| Formula | Symmetry | System | Functional | Remark | Result | measured |
|---|---|---|---|---|---|---|
| ZrTiNi2Ge4 | P4mm | at 20 gigapascals | r²SCAN+rVV10 | - | electronic DOS in a window of about ±0.2 eV centered on the Fermi energy 0.603 states/eV per atom | - |
| Na2GeMoN4 | I-4 | uniaxial strain ε = +0.8% along [001] | DFT (r2SCAN) | - | static relative permittivity 12.4 | - |
| AgCuHgSiS4 | I-4 | - | DFT (PBEsol) | - | ΔE_f -0.40 eV per atom | - |
| Ta3Mn | P4/mmm | - | r²SCAN+rVV10 | - | electronic DOS in a window of about ±0.2 eV centered on the Fermi energy 0.592 states/eV per atom; average Fermi velocity 6.004 10⁵ m/s | - |
| Mg4CdZnS6 | P2/m | - | DFT (PBEsol) | - | hole effective mass (harmonic mean over directions) 0.743 mₑ; shear modulus (VRH average) 47.56 GPa; isotropic Young's modulus in the Voigt–Reuss–Hill (VRH) scheme 119.5 GPa; Poisson's ratio (Hill) 0.256; aggregate compressional wave velocity V_P 6.279 km s⁻¹ | - |
| Na2BaSnBr6 | R3 | - | hybrid DFT (HSE06) | - | theoretical minimum direct band gap 4.298 eV | - |
| TaCo2Cu | P4/mmm | - | DFT (PBEsol) | without LO-TO splitting | maximum zone-center phonon frequency (no LO-TO splitting) 268 cm⁻¹ | - |
| CaO | - | biaxially strained by +1.6% in the (111) plane | r²SCAN+D3(BJ)-ATM | - | static relative permittivity 14.6 | unstrained CaO (Fm-3m): static permittivity 11.8 (283 K, at 2 MHz) |